DFT results

With GFN1-xTB (tight binding), we obtain for CaF2-type CoSi2 (+2% [111] uniaxial strain, lateral dimensions fixed) a lowest optical phonon frequency at Γ (imaginary shown as negative) of 283.8 cm-1.
With PET-OMat-S (machine-learned potential), we obtain for intermetallic Co4ZnPb in P-6m2 a lowest optical phonon frequency at Γ (imaginary shown as negative) of -90.91 cm-1.
Calculations on Ga5PAs4 in Cm with PET-OMat-S+D3(BJ) (machine-learned potential) yield a lowest optical phonon frequency at Γ (imaginary shown as negative) of 60.40 cm-1.
Calculations on Cd2ZnTe3 in Imm2 (-3% biaxial strain in the (010) plane) with LDA yield a lowest optical phonon frequency at Γ (imaginary shown as negative) of 34.38 cm-1.
Calculations on Heusler MnCo2Ge with r2SCAN yield a lowest optical phonon frequency at Γ (imaginary shown as negative) of 222.7 cm-1.
With rev-vdW-DF2, we obtain for TaMoS2Se2 in P-6m2 a lowest optical phonon frequency at Γ (imaginary shown as negative) of 16.49 cm-1.
Calculations on the tin germanide SnGe3 in P-4m2 ((100) plane strained biaxially by +2%, remaining dimensions unchanged) with LDA yield a lowest optical phonon frequency at Γ (imaginary shown as negative) of 68.11 cm-1.
With PBE, we obtain for RbLaS2 in R-3m (+2% biaxial strain in the (0001) plane, other dimensions held) a lowest optical phonon frequency at Γ (imaginary shown as negative) of 58.21 cm-1.
Calculations on the calcium lead sulfide CaPbS2 in P4/mmm with PET-OMAD-S (machine-learned potential) yield a lowest optical phonon frequency at Γ (imaginary shown as negative) of 65.69 cm-1.
Calculations on Heusler AuAgZn2 (+1.6% (001) biaxial strain) with PBE yield a lowest optical phonon frequency at Γ (imaginary shown as negative) of 101.5 cm-1.
With PBEsol, we obtain for Pb2SSe in P4/mmm (+2% uniaxial strain parallel to [001]) a lowest optical phonon frequency at Γ (imaginary shown as negative) of -49.96 cm-1.
With r2SCAN, we obtain for the indium gallium antimonide InGaSb2 in P3m1 a lowest optical phonon frequency at Γ (imaginary shown as negative) of 35.50 cm-1.
Calculations on Si3C5 in P-43m (-2.25% biaxial strain in the (001) plane, other dimensions held) with PBE+D3 yield a lowest optical phonon frequency at Γ (imaginary shown as negative) of 388.8 cm-1.
Calculations on Cu2ZrN2 in P-3m1 with PET-OMAD-S (machine-learned potential) yield a lowest optical phonon frequency at Γ (imaginary shown as negative) of 107.4 cm-1.
With PET-OMat-S (machine-learned potential), we obtain for intermetallic Sc2Ta2Al3 in P6/mmm a lowest optical phonon frequency at Γ (imaginary shown as negative) of 100.3 cm-1.
Calculations on the titanium bismuth aluminum oxide TiBiAl2O6 in R32 with MACE-MPA-0 (machine-learned potential) yield a lowest optical phonon frequency at Γ (imaginary shown as negative) of -244.6 cm-1.